Simulation summary

Q: What does LC-ωPBE-D3(BJ)/SMD//B3LYP-D4 with no outer waters give for the aqueous conversion of [Cu(C3H6NO3)(H2O)4]⁺ (octahedral, doublet, ligand bound by 1 amine N and 1 carboxyl O, protonated at alcohol O) to [Cu(C3H6NO3)(H2O)2]⁺ (square pyramidal, doublet, ligand bound by 1 alcohol OH, 1 amine N and 1 carboxyl O, protonated at coordinated alcohol O) (balanced by liquid water; ligand, in any protonation state: L-serinate) (remark: not checked against measurements)?
A: The standard Gibbs free energy change at 25 °C is -4.6 kJ/mol.

Task: estimate the DFT (PBEsol) result for HfO2 (polar orthorhombic, No. 29) doped with Ga and Ta on 12.5% and 12.5% of the cation sites respectively (stress-free, one quasi-random Hf24Ga4Ta4O64 cell, uniform polarization reversal with the polar and spacer layers swapping roles) (remark: the same calculation in r2SCAN+rVV10 missed its lab check; real films switch at far lower fields).
Answer: intrinsic coercive field for forward switching, from the steepest slope of the energy path 12.4 MV/cm and intrinsic coercive field from the maximum slope of the switching path, backward 8.5 MV/cm

Task: estimate the r2SCAN+rVV10 result for the etch step *WO + *Cl → WOCl(g) (the W is an adatom, and takes Cl from the terrace) on W(110) with 0.9 Cl per nm² on its terrace (1.13 nm² cell) (remark: not checked against measurements; the open-shell product is less sure).
Answer: reaction energy including product desorption 6.16 eV, energy change on desorption of the gaseous product 5.31 eV and desorption energy of the gaseous product relative to its most stable adsorbed state found 6.73 eV

Q: What does a mean-field microkinetic model on r2SCAN+rVV10//rev-vdW-DF2 (worse than guessing on published processes) give for thermal atomic layer deposition of Al3Ta from TaF5 followed by AlH(CH3)2 on the Al-terminated Al3Ta(110) surface (doses: 10 Pa for 2 s then 100 Pa for 10 s, with 5 s purges) (remark: this model missed its lab check; the cycles deposit an excess of the co-reactant's metal, off the film's composition; the co-reactant alone keeps depositing its own metal)?
A: The net number of Al atoms deposited per unit area per cycle at 400 °C is 5700 atoms/nm² and the net number of Ta atoms deposited per unit area per cycle at 400 °C is 4.0 atoms/nm².